formula, symmetry, case, experiment, method, result
CdZnSeS, R3m, -, -, r²SCAN+rVV10, energy of formation -0.8 eV/atom
MnCuKSe3, P21/m, -, -, r²SCAN, ratio of the second-greatest to the greatest of the three principal plasma energies 0.68; share of sunlight that a flat surface absorbs 70 %; transmittance of daylight through a film 10 nm thick 56 %; plasmonic quality −ε1/ε2 at 633 nm 0.00; reflectance at 633 nm 25 %; contrast of the reflectance between polarisations at 633 nm 11 points
Cu2NdSi2, I4/mmm, -, -, r²SCAN, bulk modulus 120 GPa
ordered AlSb0.5As0.5, I-42d, -, -, "an independent-particle absorption spectrum (r²SCAN+rVV10, shifted to HSE06's gap)", limiting solar efficiency of a film 30 nm thick 2.42 %; calculated height of the onset of absorption above the band gap 0.81 eV; birefringence at 589 nm 0.004; refractive index at 589 nm 3.39
ZnNiZr4, P4/mcc, -, -, r²SCAN, volume 19 Å³/atom
BaS (barium sulfide), Pm-3m, -, "BaS (Fm-3m): refractive index 2.155 (at 589 nm, 298 K)", "PBE0, of the electrons alone, at long wavelengths", birefringence 0.000; refractive index 2.307
Cu2SiSe3, Cc, temperature: 300, -, "Boltzmann equation in PET-MAD, on a structure that the potential relaxed and DFT didn't", share of the heat-carrying phonons' scattering that is by four-phonon collisions at 300 K by the Boltzmann equation in a learned potential 14.3 %; free path beyond which half of the heat is carried at 300 K by the Boltzmann equation in a learned potential 103.7 nm; lattice thermal conductivity along a at 300 K by the Boltzmann equation in a learned potential 3.22 W/(m K); lattice thermal conductivity along b at 300 K by the Boltzmann equation in a learned potential 2.61 W/(m K); lattice thermal conductivity along c at 300 K by the Boltzmann equation in a learned potential 3.58 W/(m K)
Ta3Te4, P63/m, -, -, "Eliashberg theory (on r²SCAN's linear response, with PBEsol's spin-orbit correction)", "Sommerfeld coefficient γ in r2SCAN, with any correction for spin-orbit coupling 12.10 mJ/(mol K²); superconducting temperature by anisotropic Eliashberg theory in r2SCAN, with any correction for spin-orbit coupling 4.6 K; electron-phonon coupling λ 0.79; superconducting temperature by isotropic Eliashberg theory 3.0 K; spread of the superconducting gap over the Fermi surface in r2SCAN, with any correction for spin-orbit coupling 155 %; London penetration depth without defects in r2SCAN, with any correction for spin-orbit coupling 136 nm"